DFT results

AlInPAs [Pmm2, orthorhombic], sheared by +4.5% between the [100] and [001] axes by rSCAN => directionally averaged hole effective mass (harmonic mean) 0.240 m_0, strain energy per atom 7.805 meV per atom, τ 2.306 GPa
MgGaSe2I [P2/m] by r2SCAN meta-GGA => directionally averaged hole effective mass (harmonic mean) 0.410 m_0
In2SeS [Pmn21] by PBE+D3 => directionally averaged hole effective mass (harmonic mean) 0.550 m_0
ScInGa2O6 [R3] by DFT (PBEsol) (remark: doubtful) => directionally averaged hole effective mass (harmonic mean) 1.944 m_0
AlIn3B2N6 [Cm, monoclinic] by SCAN => directionally averaged hole effective mass (harmonic mean) 0.413 m_0
Ti2LuNaO6 [Amm2, orthorhombic] by DFT (PBE) => directionally averaged hole effective mass (harmonic mean) 1.553 m_0
GaAl3N4 [P-43m] by revTPSS => directionally averaged hole effective mass (harmonic mean) 0.992 m_0
Sn3SiS4Se4 [P-3m1, trigonal] by DFT-LDA (remark: doubtful: the gap is so narrow that the bands may be inverted) => directionally averaged hole effective mass (harmonic mean) 0.505 m_0
WTiO5 [Pm, monoclinic], at a pressure of 5 GPa by DFT (PBE) => directionally averaged hole effective mass (harmonic mean) 1.836 m_0
RbCsCl2 [P4/mmm, tetragonal], under biaxial strain of -1% in the (001) plane by DFT (PBE) (remark: doubtful) => directionally averaged hole effective mass (harmonic mean) 1.661 m_0
moissanite-6H (silicon carbide), under biaxial strain of +2% in the (0001) plane by DFT (PBEsol) => directionally averaged hole effective mass (harmonic mean) 0.504 m_0, average in-plane normal stress (+ tensile, − compressive) 10.96 GPa; vs experiment: unstrained SiC (6H, P63mc): hole mass = 1 m_e
lanthanum lutetium oxide (LaLuO3) [C2/m, monoclinic] by DFT (PBE) (remark: doubtful) => directionally averaged hole effective mass (harmonic mean) 2.485 m_0
ZrAl2PbO6 [I-42m, tetragonal] by DFT-LDA => directionally averaged hole effective mass (harmonic mean) 0.749 m_0
SnSr2S4 [Ama2, orthorhombic] by r2SCAN meta-GGA (remark: doubtful) => directionally averaged hole effective mass (harmonic mean) 1.425 m_0
TiZrHf2O8 [P2, monoclinic] by PBE+U (remark: doubtful) => directionally averaged hole effective mass (harmonic mean) 3.040 m_0
MoWSTe3 [P3m1, trigonal], +1% [11-20] uniaxial strain by DFT-LDA => directionally averaged hole effective mass (harmonic mean) 1.034 m_0